compound	space group	case	functional	remark	result
clean molybdenum (110) surface	-	reaction Mo(cht)(CO)3 → Mo(cht)(CO)3* (between the inhibitors; Mo(cht)(CO)3 = tricarbonyl(cycloheptatriene)molybdenum) at a full inhibitor layer of ethanol (bound by EtOH → C2H5O* + ½ H2; 5.9 per nm²), less one molecule per cell,, 1.54 nm² cell, gas at 10 Pa	transition-state theory on optB88-vdW//r2SCAN+rVV10	not checked against measurements; from a constrained structure, not a true saddle; the inhibitors move aside, over an unknown barrier; the reference layer relaxed to a lower form; the top may be a constrained point on the way into the layer; with estimated vibrations	log10 of the site-normalised net rate (s⁻¹) at 150 °C, parallel reactions not considered -10.1; log10 of the site-normalised net rate (s⁻¹) at 250 °C, parallel reactions not considered -9.0; log10 of the site-normalised net rate (s⁻¹) at 350 °C, parallel reactions not considered -8.1
4H-SiC	P63mc	interstitial Mg, in the growth that favours it most, with chemical potentials relative to the elements of -0.01 eV for Mg	r2SCAN with HSE06 band edges + a hydrogenic model with r2SCAN's band mass	a lower state may be missing; not checked against measurements	defect formation energy at the valence band maximum (q = +1) 4.98 eV; defect formation energy at the valence band maximum (q = 0) 8.07 eV
In-Ga-Zn oxide (amorphous, 2:2:1 metal atomic ratio)	-	O atom (neighbours Ga at 1.80 Å (which has 4 O), Zn at 2.06 Å (5 O), In at 2.09 Å (6 O)), defect-free, quenched sample 4, 1 eV broadening, energy scale calibrated to ZnO's measured peak	r2SCAN with a full core hole	not checked against measurements; a learned potential made the glass	O K-edge σ_abs at peak 1 of 3 1.01 Mb; O K-edge XAS intensity at the top of peak 2 of 3 (as a cross section) 1.00 Mb; O K-edge NEXAFS cross section at the 3rd of 3 maxima 0.41 Mb
a-Al2O3 with an OH site density of 7.2 sites/nm²	-	bis(ethylbenzene)molybdenum adsorbed on a full inhibitor layer of butylphosphonic acid (bound by BuPO3H2 + OH* → PC4H10O3* + H2O; 5.4 per nm²), 1.11 nm² cell	transition-state theory on HSE06-D3(BJ)//r2SCAN+rVV10	not checked against measurements; crowded by its periodic images; one patch of a glass that a learned potential made; the reference layer relaxed to a lower form; the slab has a lower form; with estimated vibrations	Arrhenius activation energy E_a,des for desorption of the intact molecule, T = 250 °C 0.69 eV; lg(k_des/s⁻¹), molecular desorption, T = 150 °C 10.2; lg(k_des/s⁻¹), molecular desorption, T = 250 °C 11.8; lg(k_des/s⁻¹), molecular desorption, T = 350 °C 12.9
a 5-atom Cu cluster on bare TaC(100)	-	lowest flat-lying form	r2SCAN+rVV10	-	shortest Cu-Cu distance in the cluster 2.36 angstrom; shortest adsorbate–C(surface) distance 1.97 angstrom; net atomic charge summed over the cluster, Bader method -0.05 e; μ_spin(cluster), Hirshfeld 0.0 μB; adhesion energy relative to the free cluster frozen in its supported geometry (positive = bound) 9.77 eV
the reaction Me-amd* + H2O2* → HMe-amd* + OOH* on Rh(111)	-	HMe-amd: N,N'-dimethylacetamidine, Me-amd: N,N'-dimethylacetamidinate	optB88-vdW//rev-vdW-DF2	not checked against measurements; a bond is so stretched that an adsorbate may be little more than its pieces	reaction energy at infinite separation of the adsorbed species -0.17 eV
rock salt Al0.67Sc0.33N with Mg on 2.08% of the cation sites and Hf on 2.08% of the cation sites	-	stress-free, one quasi-random Al30Sc16HfMgN48 cell	r2SCAN+rVV10	-	effective CN of Hf 5.9; average bond length l_av of Hf 2.140 angstrom; effective CN of N 5.8; average bond length l_av of N 2.104 angstrom
Pca2₁ HfO2 with Gd on 3.12% and Ta on 3.12% of the cation sites	-	stress-free, one quasi-random Hf30GdTaO64 cell	r2SCAN+rVV10	-	mean Born dynamical charge of Gd 4.05 e; mean Born dynamical charge of Hf 5.21 e; mean Born dynamical charge of Ta 6.20 e; mean Born dynamical charge of O -2.60 e
amorphous In-Ga-Zn oxide (In:Ga:Zn = 4:2:3)	-	O atom (bonded to 2 In and 1 Ga at 1.84 to 2.17 Å), defect-free, quenched sample 6	LAK on r2SCAN geometries	such values missed their lab check; a learned potential made the glass	¹⁷O NMR quadrupolar coupling parameter C_Q -3.36 MHz
polar orthorhombic (space group No. 29) ZrO2 with Ce on 6.25% of cation sites, the dopants arranged to fill adjacent cation planes normal to c in turn	-	stress-free, Zr30Ce2O64 cell, single domain, axis 1 the long one and 3 along the polarization as counted from fluorite	LDA	not checked against measurements	second-order elastic constant C11 389 GPa; second-order elastic constant C22 390 GPa; second-order elastic constant C33 367 GPa; second-order elastic constant C23 135 GPa; second-order elastic constant C13 130 GPa; second-order elastic constant C12 166 GPa
rutile GeO2	P42/mnm	Zr on Ge's site	HSE	-	sole stable charge state 0.00 e
the gas-phase dissociation CH2FO⁻ → HCHO + F⁻	-	parent molecule: fluoromethoxy radical	ωB97M-V//ωB97X-D3(BJ)	not checked against measurements	energy change on dissociation at 0 K 1.01 eV